First-principles data

AlInGa6P4As4 (space group P1) by GFN1-xTB (tight binding) => B<sub>0</sub> 66 GPa
Mg2AgCuAs2 (space group P-4m2) by SevenNet-0 (machine-learned potential) => B<sub>0</sub> 76 GPa
trigonal molybdenum chromium nitride (Mo<sub>3</sub>CrN<sub>4</sub>) (space group #164) by DFT-PBE (remark: doubtful) => B<sub>0</sub> 347 GPa
orthorhombic HfSnSi<sub>2</sub>O<sub>8</sub> (space group #71) by MACE-MPA-0+D3(BJ) (machine-learned potential) => B<sub>0</sub> 236 GPa
monoclinic scandium indium aluminum nitride (ScIn<sub>2</sub>AlN<sub>4</sub>) (space group #10) by DFT-PBEsol => B<sub>0</sub> 203 GPa
InGaAl4P6 (space group P3m1) by DFT-PBEsol => B<sub>0</sub> 83 GPa
monoclinic vanadium molybdenum germanide (VMoGe<sub>4</sub>) (space group #11) by PET-MAD-S 1.6 (machine-learned potential) => B<sub>0</sub> 151 GPa
MgCu2TiO4 (space group C2/m) by MACE-MPA-0 (machine-learned potential) => B<sub>0</sub> 132 GPa
orthorhombic In<sub>3</sub>Al<sub>2</sub>As<sub>2</sub>Sb<sub>3</sub> (space group #44) by PET-OMat-S (machine-learned potential) => B<sub>0</sub> 46 GPa
rhombohedral Al<sub>2</sub>NP (space group #160) by PET-OMat-S+D3(BJ) (machine-learned potential) => B<sub>0</sub> 116 GPa
orthorhombic hafnium platinum silicide (HfPtSi<sub>2</sub>) (space group #31) by DFT-PBEsol => B<sub>0</sub> 180 GPa
trigonal Hg<sub>8</sub>SeS<sub>3</sub>Te<sub>4</sub> (space group #156) by Stillinger-Weber (force field) => B<sub>0</sub> 50 GPa
cubic Si<sub>4</sub>Ge<sub>3</sub>C (space group #215) by GFN1-xTB (tight binding) => B<sub>0</sub> 100 GPa
cubic aluminum indium phosphide (Al<sub>3</sub>InP<sub>4</sub>) (space group #215) by DFT-PBEsol => B<sub>0</sub> 82 GPa
orthorhombic manganese iron germanide (Mn<sub>3</sub>Fe<sub>3</sub>Ge<sub>2</sub>) (space group #38) by MACE-MPA-0 (machine-learned potential) => B<sub>0</sub> 95 GPa
tetragonal intermetallic RuNiAl<sub>2</sub> (space group #123) by DFT-PBEsol => B<sub>0</sub> 192 GPa